When the (Hf_Al–V_Al) defect complex in alpha-Al2O3 (R-3c, #167) (in its lowest form at each charge) is calculated with DD-r2SCAN (remark: not checked against measurements), the transition level above valence band (0/-1) is 2.64 eV, the pressure coefficient of the transition level's height above the valence band (0/-1) is 2 meV/GPa and the pressure coefficient of the transition level's depth below the conduction band (0/-1) is 49 meV/GPa.
When the Ag_Zr defect in m-ZrO2 (net spin 1 μB at charge 0 and 0 μB at charge -1) is calculated with HSE06 (remark: one charge is never the lowest (negative U); the same atoms are lower as another defect), the transition level above valence band (0/-1) is 1.08 eV and the transition level below conduction band (0/-1) is 4.21 eV.
We ran G0W0@r2SCAN + r2SCAN relaxation energies on W on Hf's site in HfSiO4 (I41/amd) (remark: spin-orbit coupling matters here, and is left out; less sure for a partly filled d or f shell; the host's gap may be too narrow; not converged with the cell's size; not checked against measurements) and found that its transition level above valence band (+2/+1) is 2.93 eV.
When antimony adatom on free-standing single-layer 1T-ZrS2 is calculated with dielectric-dependent range-separated hybrid r2SCAN (remark: such values missed their lab check), the transition level above valence band (+2/+1) is 1.37 eV, the transition level below conduction band (+2/+1) is 1.49 eV, the transition level relative to the vacuum level (+2/+1) is -6.14 eV, the transition level above valence band (+1/0) is 1.90 eV, the transition level below conduction band (+1/0) is 0.96 eV and the transition level relative to the vacuum level (+1/0) is -5.60 eV.
When the Re_Cd defect in wurtzite CdS is calculated with G0W0@r2SCAN + r2SCAN+rVV10 relaxation energies (remark: spin-orbit coupling matters here, and is left out; less sure for a partly filled d or f shell; not converged with the cell's size; not checked against measurements), the transition level above valence band (+2/+1) is 1.29 eV.
When Cr on In's site in zinc-blende InP (F-43m) (net spin 2 μB at charge +1 and 3 μB at charge 0) is calculated with HSE06 (remark: may be a broken-symmetry spin state), the transition level above valence band (+1/0) is 0.20 eV and the transition level below conduction band (+1/0) is 1.14 eV. As measured, InP (F-43m) has a defect level above the valence band of 0.56 eV (for Cr, donor, Cr4+/Cr3+, temperature-dependent Hall effect) and a defect level above the valence band of 0.56 eV (for Cr, donor, isolated substitutional, temperature-dependent Hall).
When the Au_Mo defect in alpha-MoO3 is calculated with r2SCAN+rVV10 with HSE06 band edges (remark: spin-orbit coupling matters here, and is left out; less sure for a partly filled d or f shell; a charge may not be stable; the carriers may be the host's own; the host's gap is unsure), the transition level above valence band (-3/-4) is 2.96 eV and the transition level below conduction band (-3/-4) is 0.29 eV.
When an extra Mo atom in amorphous SiOₓ with x = 1.75 (mean over cells' lowest sites) is calculated with r2SCAN (remark: not checked against measurements; the glass is a bond-switching model), the transition level above valence band (+2/+1) is 0.71 eV and the transition level above valence band (+1/0) is 2.14 eV.
We ran r2SCAN on the Mn_Al defect in wurtzite AlN (P63mc, #186) (net spin 3 μB at charge +1 and 4 μB at charge 0) (remark: this method missed its lab check) and found that its transition level above valence band (+1/0) is 1.22 eV and its transition level below conduction band (+1/0) is 3.69 eV.
We ran r2SCAN on the (Mg_C–N_C) defect complex in diamond (C) (in its lowest form at each charge) and found that its transition level above valence band (+1/0) is 0.90 eV, its pressure coefficient of the transition level's height above the valence band (+1/0) is 0 meV/GPa and its pressure coefficient of the transition level's depth below the conduction band (+1/0) is 5 meV/GPa.
When the Mo_Si defect in zircon-type ZrSiO4 is calculated with G0W0@r2SCAN + r2SCAN relaxation energies (remark: less sure for a partly filled d or f shell; the host's gap may be too narrow; not converged with the cell's size; not checked against measurements), the transition level above valence band (+2/+1) is 3.17 eV.
When the Na_Mg defect in CdMg3Te4 (P-43m, #215) (an ordered alloy) is calculated with DD-RSH-CAM (remark: spin-orbit coupling matters here, and is left out; a lower state may be missing; this method missed its lab check), the transition level above valence band (+1/-1) is 0.65 eV and the transition level below conduction band (+1/-1) is 2.70 eV.
When the Cu_Hf defect in ZrHfO4 (Cmmm, #65) is calculated with DD-RSH-CAM (remark: less sure for a partly filled d or f shell; this method missed its lab check), the transition level above valence band (-2/-3) is 5.39 eV and the transition level below conduction band (-2/-3) is 1.13 eV.
We ran r2SCAN on the (P_Si–O_i) defect complex in β-Si3N4 (net spin 0 μB at charge +1 and 1 μB at charge 0, in a metastable form at charge 0) (remark: the pair isn't bound at some charges; this method missed its lab check) and found that its transition level above valence band (+1/0) is 3.35 eV and its transition level below conduction band (+1/0) is 1.64 eV.
When the Mn_Si defect in sinoite (Si2N2O) (net spin 4 μB at charge -1 and 5 μB at charge -2) is calculated with HSE06, the transition level above valence band (-1/-2) is 3.79 eV and the transition level below conduction band (-1/-2) is 2.81 eV.
When monolayer 1T-HfS2 (free-standing) containing OH_S is calculated with r2SCAN+rVV10 + SOC (remark: such values missed their lab check), the transition level above valence band (+1/-1) is 1.52 eV, the transition level below conduction band (+1/-1) is 0.05 eV and the transition level relative to the vacuum level (+1/-1) is -5.13 eV.